orthorhombic ZnBe4S2Se3 (space group Imm2, no. 44) | r²SCAN | static permittivity: 8